First-principles data

PET-OMat-S (machine-learned potential) predicts that Ti3Co3GeSi2 (P-62m, No. 189) has a compression modulus of 171 GPa.
r²SCAN predicts that a (11-20)-oriented In2CS surface (R3m, No. 160) (11.5 Å film) has an electron affinity χ of 4.3 eV.
HSE06@PBE gives a (010)-oriented monoclinic HfO2 surface (10.3 Å film) an ionisation energy of 4.8 eV.
GGA-PBEsol gives the (001) surface of PdSi (Pmmn) (20.0 Å film) a work function Φ of 4.2 eV.
GGA-PBEsol predicts that Pb4SnSe5 (I4/mmm, No. 139) has an E_form of -0.5 eV atom⁻¹.
r2SCAN+rVV10 predicts that a 2D slab of VOCl (Pmmn, No. 59) (2 layers) has a maximum local spin moment of 1.870 μB.
r²SCAN gives a (100)-oriented anti-K2NiF4-type Ca4Bi2O surface (7.1 Å film) a work function Φ of 3.5 eV.
r²SCAN predicts that a neutral Zn antisite on the As site (ZnAs) in β-BaZn2As2 (25-atom cell, from the pure elements) (remark: doubtful: it includes the strain energy of another functional's geometry) has a defect formation enthalpy ΔH_f of 2.6 eV.